First-principles data

amorphous InGaZnO4 cooled from the melt at 3 K/ps, Zn atom (bonded to 4 O and 1 H; to 4 O without the defect; 1.94 Å from the defect) at an O vacancy holding one H (charge -1; as H on metal; the missing O was bonded to 1 In, 1 Ga and 2 Zn; nearest metals Zn at 1.6 Å, Zn at 1.9 Å, Ga at 2.2 Å, In at 2.6 Å and Ga at 3.0 Å) by HSE06 on r²SCAN geometries (remark: such values missed their lab check; a learned potential made the glass; metals trap two of the electrons, and in HSE06 such forms are almost never as stable as charge +1) => QCC C_Q for Zn-67 23.2 MHz
reaction PhEt* → cyclo[C(CHCH3)CHCHCHCHCH]* + H* on Mo(110), PhEt: ethylbenzene by rev-vdW-DF2 (remark: this method missed its lab check) => activation energy from the adsorbed reactant 0.19 eV, ETS − E(gas-phase reactant) -2.45 eV
gaseous CF3CHFCHF2, name: 1,1,1,2,3,3-hexafluoropropane by binary-encounter-Bethe (BEB) theory on Hartree-Fock orbitals with an ωB97M-V threshold (remark: not checked against measurements; its ionization threshold is unsure) => k_ion (Maxwellian electrons, kBT = 2 eV) 1.7e-17 m³/s, k_ion (Maxwellian electrons, kBT = 3 eV) 2.8e-16 m³/s, k_ion (Maxwellian electrons, kBT = 5 eV) 3.6e-15 m³/s, k_ion (Maxwellian electrons, kBT = 10 eV) 3.4e-14 m³/s
gas-phase dissociative ionization e⁻ + ZrCpMe → ZrMe⁺ + Cp + 2 e⁻ by CCSD(T)//ωB97X-D3(BJ) (remark: not checked against measurements) => thermochemical threshold at 0 K 10.89 eV
free pair of neutral magnesium and zinc atoms, lowest electronic state found, classical scattering, repulsive part of the potential, vs. center-of-mass energy by scalar-relativistic Hartree-Fock (remark: not checked against measurements) => momentum-transport cross section for collisions at 100 eV 2.90 Å², momentum-transport cross section for collisions at 300 eV 1.71 Å², momentum-transport cross section for collisions at 1000 eV 0.822 Å², momentum-transport cross section for collisions at 3000 eV 0.377 Å²
the gas-phase ligand exchange ZnCl2 + Zn(C2H5)2 → Zn(C2H5)Cl + Zn(C2H5)Cl by ωB97M-V//ωB97X-D3(BJ) (remark: not checked against measurements) => ΔH of reaction at 298 K -36.8 kJ/mol, Gibbs free energy of reaction at 100 °C and 1 bar -41.9 kJ/mol, Gibbs free energy of reaction at 200 °C and 1 bar -43.5 kJ/mol, Gibbs free energy of reaction at 300 °C and 1 bar -45.1 kJ/mol, Gibbs free energy of reaction at 400 °C and 1 bar -46.6 kJ/mol
densified glassy SiO2, one NH3 molecule, lowest-energy site in one cell, centered 2.07 Å from the nearest atom of the pristine glass, shortest contact H–O 1.91 Å by r²SCAN on r²SCAN+rVV10 geometries (remark: not checked against measurements; the glass is a bond-switching model) => incorporation energy relative to the isolated gas species (negative if bound) -0.52 eV
bare hexagonal La2O3(0001) surface, C atom (in C6H18HfN3; bonded to 3 H and N; one of 6 alike) of the adsorbed product of the step Hf(NMe2)4 → Hf(NMe2)3* + NMe2*, adsorbed at an areal density of 0.83/nm² by r²SCAN ΔSCF on r²SCAN+rVV10 geometries (remark: not checked against measurements; the product may have lower forms; a little less sure, as it converged slowly) => C 1s CLS vs. the C site with one N and 3 H as bonded neighbours in gas-phase TDMAHf -1.36 eV, final-state contribution to the C 1s binding energy shift relative to C bonded to 3 H and N in gas-phase Hf(NMe2)4 -0.86 eV